When an In atom (bonded to 6 O; 2.78 Å from the defect) at an O vacancy with one H 3.0 Å away (charge -1; as H on metal; the missing O was bonded to 1 Ga and 2 Zn; the metals nearest to the vacant site are Ga at 1.6 Å, Zn at 1.7 Å, Zn at 2.0 Å, Zn at 3.0 Å and Zn at 3.2 Å) in amorphous mixed oxide of indium, gallium and zinc in the atomic proportions 5:1:3 is calculated with r²SCAN (remark: not checked against measurements; a learned potential made the glass; it may ionize in a larger cell; metals trap two of the electrons, and in HSE06 such forms are almost never as stable as charge +1; without the cell's charged background, about 0.2 eV higher per unit of positive charge; with the core hole its sign may differ), the initial-state In 1s binding energy relative to the average for indium in the defect-free film is -0.01 eV and the initial-state In 1s core-level shift (CLS) from the same atom's binding energy in the pristine structure is 0.03 eV. When an O atom (bonded to 2 Ga and 1 Zn; 3.32 Å from the defect) at an O vacancy (charge +2; the missing O was bonded to 3 Ga; nearest metals Ga at 1.8 Å, Ga at 2.4 Å, Ga at 2.6 Å, Ga at 2.9 Å and Ga at 3.3 Å) in amorphous gallium-zinc oxide (5:1 Ga:Zn) is calculated with LAK on r2SCAN geometries (remark: such values missed their lab check; a learned potential made the glass; includes a lasting rearrangement of the glass), the ¹⁷O NMR quadrupolar coupling parameter C_Q is 4.26 MHz. When a Cl atom (in Cl4Si2; bonded to Si; accepting an H bond from O; one of 3 alike) of the adsorbed product of the step O-H* + O-Si(SiCl3)Cl2* → (O)2Si(SiCl3)Cl* + HCl (earlier: Si2Cl6 binds at O-H and loses Cl as HCl; SiCl3 = trichlorosilyl) on hydroxyl-covered (0001) face of alpha-Al2O3 bearing 15.3 bridged OH groups per square nanometre (0.73 nm⁻² coverage) is calculated with r2SCAN on r2SCAN+rVV10 geometries (remark: the product may have lower forms), the Cl Bader charge (ground state) is -0.74 e, the Bader charge on Cl in the core-hole state, including the charge of the hole is 0.00 e, the Bader electrons gained by the adsorbate upon core-hole creation (overestimates the charge transfer) is 0.12 and the difference between the highest and lowest initial-state Cl 2p3/2 shifts of like atoms is 0.40 eV. We ran rev-vdW-DF2 on the band of the skeletal bend at C bonded to three C and Hf (mixed with the skeletal bend at Hf bonded to six C and two O; skeletal bend at CH bonded to two C and Hf; the lower in wavenumber of 2 such; one mode per cell) at the reacting site after the step O-H* + Hf(MeCp)2Me(OMe) → O-Hf(MeCp)Me(OMe)* + MeCpH on hydroxylated α-cristobalite SiO2(101) (single silanols, 4.9 OH/nm²) (lateral cell size 1.6 nm²) (remark: not checked against measurements; the product may have lower forms) and found that its surface-normal component of the infrared intensity per cell is 0.0 km/mol.